When Co_5 cluster on the clean α-MoO3(010) surface (most favorable adsorption geometry found, cluster unreacted with the surface) is calculated with DFT (PBEsol) (remark: the same calculation in r2SCAN+rVV10 missed its lab check; an atom lies within the surface; includes the cost of raising sunken adatoms to the surface; the flat form isn't level), the average adatom–adatom binding energy per atom of the cluster, isolated-adatom reference (positive = attractive) is -0.44 eV.

We ran RPBE on Co_2 on TiN(111) capped by a full O layer in the would-be N positions, one third of it H-covered (most favorable adsorption geometry found, cluster unreacted with the surface) (remark: the same calculation in r2SCAN+rVV10 missed its lab check; rests on an intact structure that is metastable against reacting with the surface; an idealized termination) and found that its average adatom–adatom binding energy per atom of the cluster, isolated-adatom reference (positive = attractive) is 0.62 eV, its energy required to detach a single atom from the cluster onto the bare surface as an isolated adatom is 1.24 eV, its formation energy per atom relative to the bulk metal is 2.67 eV and its energy released per atom on forming the adsorbed cluster from free gas-phase atoms (positive if exothermic) is 1.68 eV.

When supported W_6 cluster on bare β-phase Si3N4(0001) (most favorable adsorption geometry found, cluster unreacted with the surface) is calculated with rev-vdW-DF2 (remark: the same calculation in r2SCAN+rVV10 missed its lab check; the intact adatom is only metastable; rests on an intact structure that is metastable against reacting with the surface; the surface is metastable, as it has a lower form), the average adatom–adatom binding energy per atom of the cluster, isolated-adatom reference (positive = attractive) is -0.01 eV.

When supported Mg_3 cluster on bare β-phase Mo2N(001) (most favorable adsorption geometry found, cluster unreacted with the surface) is calculated with DFT (PBEsol) (remark: the same calculation in r2SCAN+rVV10 missed its lab check), the average adatom–adatom binding energy per atom of the cluster, isolated-adatom reference (positive = attractive) is 0.22 eV, the energy required to detach a single atom from the cluster onto the bare surface as an isolated adatom is 0.41 eV, the formation energy per atom relative to the bulk metal is -0.34 eV and the energy released per atom on forming the adsorbed cluster from free gas-phase atoms (positive if exothermic) is 2.06 eV.

We ran DFT (PBEsol) on Au_5/(2×1)-O/W(110) (θ_O = 0.5 ML, O at 3-fold hollow sites) (most favorable adsorption geometry found, cluster unreacted with the surface) (remark: the same calculation in r2SCAN+rVV10 missed its lab check; a larger cell may hold a lower, longer shape) and found that its average adatom–adatom binding energy per atom of the cluster, isolated-adatom reference (positive = attractive) is -0.04 eV, its energy required to detach a single atom from the cluster onto the bare surface as an isolated adatom is -0.27 eV, its formation energy per atom relative to the bulk metal is 0.38 eV, its energy released per atom on forming the adsorbed cluster from free gas-phase atoms (positive if exothermic) is 3.35 eV and its E_3 + E_2 − E_N (adsorbed clusters, N the total number of atoms) is -0.90 eV.

We ran r²SCAN+rVV10 on a 3-atom Re cluster on bare TaC(100) (lowest form found, unreacted with the surface) (remark: this method missed its lab check) and found that its average adatom–adatom binding energy per atom of the cluster, isolated-adatom reference (positive = attractive) is 1.36 eV, its energy required to detach a single atom from the cluster onto the bare surface as an isolated adatom is 2.05 eV, its formation energy per atom relative to the bulk metal is 2.28 eV and its energy released per atom on forming the adsorbed cluster from free gas-phase atoms (positive if exothermic) is 5.68 eV.

When a 6-atom Ti cluster on bare cubic TaN(100), distorted (lowest form found, unreacted with the surface) is calculated with r²SCAN+rVV10 (remark: this method missed its lab check; the intact adatom is only metastable; a larger cell may hold a lower, longer shape; rests on an intact structure that is metastable against reacting with the surface; the slab's magnetism may be an artefact; a soft, vacancy-free slab, unlike the real crystal), the average adatom–adatom binding energy per atom of the cluster, isolated-adatom reference (positive = attractive) is 1.04 eV and the energy required to detach a single atom from the cluster onto the bare surface as an isolated adatom is 1.77 eV.

When a 5-atom Zn cluster on Rh(111) (lowest form found, unreacted with the surface) is calculated with RPBE (remark: the same calculation in r2SCAN+rVV10 missed its lab check; a larger cell may hold a lower, longer shape), the average adatom–adatom binding energy per atom of the cluster, isolated-adatom reference (positive = attractive) is 0.07 eV, the energy required to detach a single atom from the cluster onto the bare surface as an isolated adatom is 0.15 eV, the formation energy per atom relative to the bulk metal is -0.57 eV, the energy released per atom on forming the adsorbed cluster from free gas-phase atoms (positive if exothermic) is 1.31 eV and the E_3 + E_2 − E_N (adsorbed clusters, N the total number of atoms) is 0.19 eV.

When a 5-atom W cluster on hydroxylated monoclinic HfO2(-111), with 2.3 terminal OH and 2.3 bridging OH per nm² (most favorable adsorption geometry found, cluster unreacted with the surface) is calculated with rev-vdW-DF2 (remark: the same calculation in r2SCAN+rVV10 missed its lab check; rests on an intact structure that is metastable against reacting with the surface), the average adatom–adatom binding energy per atom of the cluster, isolated-adatom reference (positive = attractive) is 3.05 eV, the energy required to detach a single atom from the cluster onto the bare surface as an isolated adatom is 4.28 eV, the formation energy per atom relative to the bulk metal is 2.99 eV, the energy released per atom on forming the adsorbed cluster from free gas-phase atoms (positive if exothermic) is 5.74 eV and the E_3 + E_2 − E_N (adsorbed clusters, N the total number of atoms) is 5.48 eV.

We ran HSE06+D3(BJ)//r²SCAN+rVV10 on a 6-atom Zn cluster on hydroxylated α-Al2O3(0001), with 15.3 bridging OH per nm² (lowest form found, unreacted with the surface) (remark: the same calculation in r2SCAN+rVV10 missed its lab check) and found that its average adatom–adatom binding energy per atom of the cluster, isolated-adatom reference (positive = attractive) is 0.13 eV, its energy released per atom on forming the adsorbed cluster from free gas-phase atoms (positive if exothermic) is 0.49 eV and its E_4 + E_2 − E_N (adsorbed clusters, N the total number of atoms) is 0.28 eV.

When a 3-atom Bi cluster on monolayer MoSe2 (lowest form found, unreacted with the surface) is calculated with DFT (PBEsol) (remark: the same calculation in r2SCAN+rVV10 missed its lab check), the average adatom–adatom binding energy per atom of the cluster, isolated-adatom reference (positive = attractive) is 1.68 eV, the energy required to detach a single atom from the cluster onto the bare surface as an isolated adatom is 2.41 eV and the energy released per atom on forming the adsorbed cluster from free gas-phase atoms (positive if exothermic) is 2.03 eV.

When a 2-atom Mn cluster on Ru(0001), with a quarter layer of O in hcp hollows (2×2) (lowest form found, unreacted with the surface) is calculated with r²SCAN+rVV10 (remark: this method missed its lab check; rests on an intact structure that is metastable against reacting with the surface; the slab's magnetism may be an artefact), the average adatom–adatom binding energy per atom of the cluster, isolated-adatom reference (positive = attractive) is 0.17 eV, the energy required to detach a single atom from the cluster onto the bare surface as an isolated adatom is 0.35 eV and the energy released per atom on forming the adsorbed cluster from free gas-phase atoms (positive if exothermic) is 3.40 eV.

When Sn_2/CH3–Si(111) (one CH3 on each top-layer Si atom) (most favorable adsorption geometry found, cluster unreacted with the surface) is calculated with HSE06+D3(BJ)//r²SCAN+rVV10 (remark: the same calculation in r2SCAN+rVV10 missed its lab check), the average adatom–adatom binding energy per atom of the cluster, isolated-adatom reference (positive = attractive) is 0.99 eV, the energy required to detach a single atom from the cluster onto the bare surface as an isolated adatom is 1.98 eV and the energy released per atom on forming the adsorbed cluster from free gas-phase atoms (positive if exothermic) is 1.47 eV.

When a 4-atom Zn nanocluster on the (0001) face of 4H-SiC, with one hydrogen atom bound to each outermost silicon atom (most favorable adsorption geometry found, cluster unreacted with the surface) is calculated with HSE06+D3(BJ)//r²SCAN+rVV10 (remark: the same calculation in r2SCAN+rVV10 missed its lab check; a larger cell may hold a lower, longer shape), the average adatom–adatom binding energy per atom of the cluster, isolated-adatom reference (positive = attractive) is 0.13 eV, the energy released per atom on forming the adsorbed cluster from free gas-phase atoms (positive if exothermic) is 0.36 eV and the E_2 + E_2 − E_N (adsorbed clusters, N the total number of atoms) is 0.30 eV.

When a supported In_4 cluster on bare RuO2(110) (most favorable adsorption geometry found, cluster unreacted with the surface) is calculated with r²SCAN+rVV10 (remark: this method missed its lab check; the slab's magnetism may be an artefact), the average adatom–adatom binding energy per atom of the cluster, isolated-adatom reference (positive = attractive) is -0.17 eV, the energy released per atom on forming the adsorbed cluster from free gas-phase atoms (positive if exothermic) is 3.13 eV and the E_2 + E_2 − E_N (adsorbed clusters, N the total number of atoms) is -0.15 eV.

We ran r²SCAN+rVV10 on a supported Zn_3 cluster on bare InP(110) (most favorable adsorption geometry found, cluster unreacted with the surface) (remark: this method missed its lab check; may include a change of the surface itself; the intact adatom is only metastable) and found that its average adatom–adatom binding energy per atom of the cluster, isolated-adatom reference (positive = attractive) is 0.07 eV and its energy required to detach a single atom from the cluster onto the bare surface as an isolated adatom is 0.35 eV.

We ran r²SCAN+rVV10 on an Re_3 cluster adsorbed on the α-cristobalite SiO2(101) surface at a coverage of 4.9 single silanols/nm² (most favorable adsorption geometry found, cluster unreacted with the surface) (remark: this method missed its lab check; may include a change of the surface itself; rests on an intact structure that is metastable against reacting with the surface; the flat form isn't level) and found that its average adatom–adatom binding energy per atom of the cluster, isolated-adatom reference (positive = attractive) is 2.48 eV, its energy required to detach a single atom from the cluster onto the bare surface as an isolated adatom is 3.84 eV, its formation energy per atom relative to the bulk metal is 5.05 eV and its energy released per atom on forming the adsorbed cluster from free gas-phase atoms (positive if exothermic) is 2.91 eV.

We ran r²SCAN+rVV10 on Sn_6 cluster on monolayer WS2 (most favorable adsorption geometry found, cluster unreacted with the surface) (remark: this method missed its lab check) and found that its average adatom–adatom binding energy per atom of the cluster, isolated-adatom reference (positive = attractive) is 1.77 eV, its energy required to detach a single atom from the cluster onto the bare surface as an isolated adatom is 2.54 eV, its energy released per atom on forming the adsorbed cluster from free gas-phase atoms (positive if exothermic) is 2.79 eV, its E_4 + E_2 − E_N (adsorbed clusters, N the total number of atoms) is 3.09 eV and its E_3 + E_3 − E_N (adsorbed clusters, N the total number of atoms) is 3.53 eV.

When 5-atom antimony cluster on the (111) surface of silver (most favorable adsorption geometry found, cluster unreacted with the surface) is calculated with RPBE (remark: the same calculation in r2SCAN+rVV10 missed its lab check), the average adatom–adatom binding energy per atom of the cluster, isolated-adatom reference (positive = attractive) is 0.41 eV, the energy required to detach a single atom from the cluster onto the bare surface as an isolated adatom is 0.36 eV, the energy released per atom on forming the adsorbed cluster from free gas-phase atoms (positive if exothermic) is 2.45 eV and the E_3 + E_2 − E_N (adsorbed clusters, N the total number of atoms) is 0.29 eV.

When a supported Fe_5 cluster on bare GaAs(110) (most favorable adsorption geometry found, cluster unreacted with the surface) is calculated with r²SCAN+rVV10 (remark: this method missed its lab check; a larger cell may hold a lower, longer shape; rests on an intact structure that is metastable against reacting with the surface; the heaped form may be barely stable, or a saddle), the average adatom–adatom binding energy per atom of the cluster, isolated-adatom reference (positive = attractive) is 0.51 eV, the formation energy per atom relative to the bulk metal is 1.57 eV, the energy released per atom on forming the adsorbed cluster from free gas-phase atoms (positive if exothermic) is 3.31 eV and the E_3 + E_2 − E_N (adsorbed clusters, N the total number of atoms) is 0.95 eV.

We ran r²SCAN+rVV10 on a supported Mn_4 cluster on bare ZrN(100) (most favorable adsorption geometry found, cluster unreacted with the surface) (remark: this method missed its lab check) and found that its average adatom–adatom binding energy per atom of the cluster, isolated-adatom reference (positive = attractive) is 0.58 eV, its energy required to detach a single atom from the cluster onto the bare surface as an isolated adatom is 1.24 eV, its energy released per atom on forming the adsorbed cluster from free gas-phase atoms (positive if exothermic) is 2.71 eV and its E_2 + E_2 − E_N (adsorbed clusters, N the total number of atoms) is 1.23 eV.

When 4-atom bismuth cluster on the (111) surface of iridium (most favorable adsorption geometry found, cluster unreacted with the surface) is calculated with DFT (PBEsol) (remark: the same calculation in r2SCAN+rVV10 missed its lab check), the average adatom–adatom binding energy per atom of the cluster, isolated-adatom reference (positive = attractive) is -0.14 eV, the energy required to detach a single atom from the cluster onto the bare surface as an isolated adatom is -0.28 eV, the energy released per atom on forming the adsorbed cluster from free gas-phase atoms (positive if exothermic) is 4.47 eV and the E_2 + E_2 − E_N (adsorbed clusters, N the total number of atoms) is -0.40 eV.

When Re_4 adsorbed on a 2D h-BN monolayer (most favorable adsorption geometry found, cluster unreacted with the surface) is calculated with r²SCAN+rVV10 (remark: this method missed its lab check; the flat form isn't level), the average adatom–adatom binding energy per atom of the cluster, isolated-adatom reference (positive = attractive) is 3.15 eV, the energy required to detach a single atom from the cluster onto the bare surface as an isolated adatom is 5.08 eV, the formation energy per atom relative to the bulk metal is 4.59 eV, the energy released per atom on forming the adsorbed cluster from free gas-phase atoms (positive if exothermic) is 3.37 eV and the E_2 + E_2 − E_N (adsorbed clusters, N the total number of atoms) is 5.25 eV.

We ran rev-vdW-DF2 on Nb_4 cluster on monolayer MoTe2 (most favorable adsorption geometry found, cluster unreacted with the surface) (remark: the same calculation in r2SCAN+rVV10 missed its lab check; rests on an intact structure that is metastable against reacting with the surface) and found that its average adatom–adatom binding energy per atom of the cluster, isolated-adatom reference (positive = attractive) is 2.19 eV and its E_2 + E_2 − E_N (adsorbed clusters, N the total number of atoms) is 4.07 eV.

We ran r²SCAN+rVV10 on a 2-atom Mo cluster on bare hexagonal La2O3(0001) (most favorable adsorption geometry found, cluster unreacted with the surface) (remark: this method missed its lab check) and found that its average adatom–adatom binding energy per atom of the cluster, isolated-adatom reference (positive = attractive) is 1.64 eV, its energy required to detach a single atom from the cluster onto the bare surface as an isolated adatom is 3.28 eV, its formation energy per atom relative to the bulk metal is 3.54 eV and its energy released per atom on forming the adsorbed cluster from free gas-phase atoms (positive if exothermic) is 2.45 eV.

We ran DFT (PBEsol) on a 3-atom palladium cluster supported on monolayer HfS2 in the 1T phase (most favorable adsorption geometry found, cluster unreacted with the surface) (remark: the same calculation in r2SCAN+rVV10 missed its lab check) and found that its average adatom–adatom binding energy per atom of the cluster, isolated-adatom reference (positive = attractive) is -0.26 eV, its formation energy per atom relative to the bulk metal is 0.66 eV and its energy released per atom on forming the adsorbed cluster from free gas-phase atoms (positive if exothermic) is 3.78 eV.

When a 2-atom Zn cluster on Cu(111) (lowest form found, unreacted with the surface) is calculated with RPBE (remark: the same calculation in r2SCAN+rVV10 missed its lab check), the average adatom–adatom binding energy per atom of the cluster, isolated-adatom reference (positive = attractive) is -0.04 eV, the energy required to detach a single atom from the cluster onto the bare surface as an isolated adatom is -0.08 eV, the formation energy per atom relative to the bulk metal is 0.05 eV and the energy released per atom on forming the adsorbed cluster from free gas-phase atoms (positive if exothermic) is 0.69 eV.

We ran r²SCAN+rVV10 on a 3-atom Mn cluster on Mo(110), with half a layer of O in threefold hollows (2×1) (lowest form found, including any reaction with the surface) (remark: this method missed its lab check; it reacts with the surface, and a lower structure may well be missing) and found that its average adatom–adatom binding energy per atom of the cluster, isolated-adatom reference (positive = attractive) is 0.55 eV and its energy released per atom on forming the adsorbed cluster from free gas-phase atoms (positive if exothermic) is 3.28 eV.

We ran r²SCAN+rVV10 on a 6-atom Pd cluster on bare NiAl(110) (lowest form found, unreacted with the surface) (remark: this method missed its lab check; a larger cell may hold a lower, longer shape) and found that its average adatom–adatom binding energy per atom of the cluster, isolated-adatom reference (positive = attractive) is 0.20 eV, its energy required to detach a single atom from the cluster onto the bare surface as an isolated adatom is 0.29 eV, its energy released per atom on forming the adsorbed cluster from free gas-phase atoms (positive if exothermic) is 4.42 eV, its E_4 + E_2 − E_N (adsorbed clusters, N the total number of atoms) is 0.52 eV and its E_3 + E_3 − E_N (adsorbed clusters, N the total number of atoms) is 0.66 eV.